{"compound": "zinc-blende GaAs", "space_group": "F-43m, #216", "expt.": "band gap = 1.43 eV (zincblende)", "method": "HSE06", "calculated band gap Eg [eV]": 1.3}
{"compound": "SrYCuSe3", "space_group": "Cmcm, #63", "method": "r²SCAN", "crystal density [g/cm3]": 5.39, "E_hull (compound itself excluded from the hull) [meV/atom]": -38, "atomisation energy per atom [eV per atom]": 4.70}